Simulation summary

Co2FeO4 (Imma, no. 74) (at 300 K) was studied in r2SCAN+U, where its κ_lat equals 32 W m-1 K-1, its lattice thermal conductivity without isotope scattering equals 32 W m-1 K-1, its lattice thermal conductivity κ_L for 100 nm grains equals 13 W m-1 K-1, its lattice thermal diffusivity α_L equals 10 mm²/s, its isochoric heat capacity Cv equals 3.04 MJ/(m³ K) and its heat-capacity-weighted relative anharmonic linewidth (% of phonon frequency) equals 0.91.
Within r2SCAN and r2SCAN+rVV10, Ga2TeS4 (I4/m, no. 87) is found to have an ε_s of 16.6.
Within r2SCAN+rVV10, IrTe6I3 (R-3c) is found to have a specific heat capacity at constant volume c_V (T = 298 K) of 0.182 J g⁻¹ K⁻¹.
Within r2SCAN and r2SCAN+rVV10, Ge2TeSe (Pmc21) is found to have a highest polar LO phonon frequency of 205 cm-1.